crystal & case & theory & remark & quadrupole coupling C_Q of ¹⁷O [MHz] & field-gradient asymmetry η \\
\hline
InGaZnO$_{4}$ in the amorphous phase & O atom (bonded to 2 Ga and 1 Zn; 2.94 Å from the defect) at interstitial H (charge -1; as a hydroxyl; nearest metals Zn at 2.4 Å, Ga at 2.4 Å, Zn at 2.7 Å, In at 3.1 Å and In at 3.3 Å) & DFT-r2SCAN & such values missed their lab check; a learned potential made the glass; metals trap two of the electrons, and in HSE06 such forms are almost never as stable as charge +1; includes a lasting rearrangement of the glass; the sign means little, as η is near 1 & 3.07 & 0.90 \\